Calculated properties

Formula & Symmetry & System & Method & Remark & Result \\
\hline
VMo$_2$CrN$_4$ & #156 & neutral vanadium antisite on the Mo site (site 1 of 2), 32-atom host supercell, chemical potentials taken from the elemental phases & r²SCAN & doubtful & ΔE$_f$ -2.62 eV \\
anti-Th3P4-type Gd$_4$Sb$_3$ & - & Sr dopant on a Gd site, 1 of 16 replaced & GGA-PBEsol & - & lattice parameter along the a axis 9.219 Å; average distance from the impurity site to the 9 nearest atoms 3.351 Å; ΔV/V (per-atom volumes) 1.255 % \\
ordered Mg$_{0.5}$Cd$_{0.5}$S (010) surface & #8 & 4.1 Å thick film & DFT-LDA & - & valence band maximum below the vacuum level 6.41 eV \\
BaGa$_2$B$_2$O$_7$ & #63 & neutral vacancy on the B sublattice, 24-atom simulation cell & BLYP & - & net spin magnetization integrated over the cell 3 μB; largest local magnetic moment (spin contribution) 0.995 μB \\
WMo2VSe8 & Pmm2 & neutral Se vacancy (next to 2 Mo and 1 V), 24-atom cell & r2SCAN+rVV10 & - & density of states N(E) averaged over approximately E$_F$ ± 0.4 eV 0.269 states/eV per atom; spin polarisation in the vicinity of the Fermi level -13.11 %; net spin magnetization integrated over the cell 1.692 μB; largest local magnetic moment (spin contribution) 1.398 μB \\
SrPdMnGe2 & I-4m2 & (100) surface, 4.3 Å film & HSE & doubtful: it includes the strain energy of another functional's geometry & surface energy 0.99 J/m2 \\
fcc neptunium dihydride & - & Hf dopant on a Np site, 1 of 16 replaced & HSE12 & not the ground state & density of states N(E) averaged over approximately E$_F$ ± 0.4 eV 0.138 states/eV per atom; spin polarisation in the vicinity of the Fermi level -38.57 %; net spin magnetization integrated over the cell 60.95 μB; largest local magnetic moment (spin contribution) 3.200 μB \\
Ca2Nb4Ir3Pt & Amm2 & - & PET-OMAD-S (machine-learned potential) & - & isotropic shear modulus μ (Hill approximation) 48.28 GPa; isotropic Young's modulus in the Voigt–Reuss–Hill (VRH) scheme 130.5 GPa; highest Γ-point phonon frequency of the simulation cell 277.7 cm^-1; Poisson's ratio ν$_H$ in the Hill approximation 0.352; v$_L$ (polycrystal) 4.603 km/s; aggregate shear-wave velocity V$_S$ 2.200 km/s \\
Zr2N2O & I4/mmm & - & HSE & - & lattice parameter along the a axis 3.998 Å; lattice constant c 11.02 Å; volumetric mass density 4.271 g/cm^3; mean nearest-neighbour distance 2.034 Å; average bond length from Zr to its 5 closest atoms 2.113 Å \\
Ca2AgAl7 & P-4m2 & Cd substituting for Ag, 1 in 4 & SOGGA & - & density of states N(E) averaged over approximately E$_F$ ± 0.4 eV 0.264 states/eV per atom \\
La$_3$Rh$_2$In$_3$ & #2 & neutral vacancy on the In sublattice (3-fold site), 32-atom simulation cell & r²SCAN & - & density of states N(E) averaged over approximately E$_F$ ± 0.4 eV 0.528 states/eV per atom \\
PdIn & Pm-3m & Ca substituting for Pd, 1 in 16 & HSE & - & density of states N(E) averaged over approximately E$_F$ ± 0.4 eV 0.299 states/eV per atom \\
tetragonal PbTiO3 & P4mm & Si substituting for Pb, 1 in 8 & r2SCAN0 & doubtful & calculated largest gap near E$_F$ 2.442 eV \\
Ta$_3$W & #123 & Ti dopant on a W site, 1 of 8 replaced & HSE & - & density of states N(E) averaged over approximately E$_F$ ± 0.4 eV 0.910 states/eV per atom \\
Sc$_2$Bi$_2$Sb$_2$Te$_9$ & #8 & - & N12 & doubtful: differences from other cells or methods may come from unequal k-meshes, smearings or other settings & directionally averaged hole effective mass (harmonic mean) 0.290 mₑ \\
NbW$_2$Mo & #225 & - & HSE & - & calculated E$_{gap}$ 0.00 eV \\
InAl2P2As & I-4m2 & (100) surface, 8.0 Å film & HSE & - & calculated E$_{gap}$ 1.89 eV \\
thallium nickelate (100) surface & #62 & 8.0 Å thick film & HSE & doubtful & calculated E$_{gap}$ 0.38 eV \\
Ga$_6$AlN$_7$ & #160 & Si dopant on a N site (site 1 of 7), dopant: Si, 4.76% & SCAN & doubtful: the moment doesn't fit the electron count, so bands are partly filled on this k-mesh & net spin magnetization integrated over the cell 0.750 μB; largest local magnetic moment (spin contribution) 0.143 μB \\
Ti$_8$Co$_3$Ni & #12 & - & GGA-PBEsol & doubtful: it relaxed to a cell whose proportions differ from the given one's by over 8% & volume per atom 13.8 Å3/atom \\
Zr$_2$CoSi$_2$ & #12 & - & r²SCAN & - & formation energy from the elements -0.89 eV per atom \\
AgAuTe (001) surface & #12 & 16.7 Å thick film & r²SCAN & - & calculated E$_{gap}$ 0.00 eV \\
Ba$_2$N$_2$Cl & #15 & - & vdW-DF-C09 & - & density of states N(E) averaged over approximately E$_F$ ± 0.4 eV 0.414 states/eV per atom \\
RhPdBi$_4$ (101) surface & #123 & 7.7 Å thick film & GGA-PBEsol & - & surface energy 0.63 J/m2 \\
palladium(II) selenide (11$\bar{2}$0) surface & #160 & 21.2 Å thick film & GGA-PBEsol & - & density of states N(E) averaged over approximately E$_F$ ± 0.2 eV 0.424 states/eV per atom \\
IrNiSn$_4$ & #123 & - & HSE & - & density of states N(E) averaged over approximately E$_F$ ± 0.2 eV 0.250 states/eV per atom \\
YRhAl4Ge2 & R-3m & Co substituting for Rh, 1 in 4 & r²SCAN & - & lattice parameter along the a axis 4.084 Å; lattice constant c 31.46 Å; average distance from the impurity site to the 8 nearest atoms 2.422 Å; ΔV/V (per-atom volumes) -1.009 % \\
chromium gallium carbide MAX phase & - & Pb dopant on a Ga site, 1 of 8 replaced & GGA-PBEsol & doubtful: the cells may be in different spin or electronic states, so their differences needn't come from the stated change & substitutional energy 2.04 eV \\
lutetium pyrogermanate (110) surface & #12 & 10.7 Å thick film & HSE & - & surface energy 0.95 J/m2 \\
Ni$_3$Pd$_3$AgBi & #38 & - & HSE & - & calculated E$_{gap}$ 0.00 eV \\
MoCuAl$_2$ & #123 & neutral vacancy on the Mo sublattice, 32-atom host supercell, chemical potentials taken from the elemental phases & PET-OMat-S (machine-learned potential) & - & ΔE$_f$ 0.45 eV \\
clinoenstatite-type magnesium metagermanate & - & S dopant on an O site (site 2 of 3), 1 of 24 replaced & GGA-PBEsol & - & substitutional energy 3.53 eV \\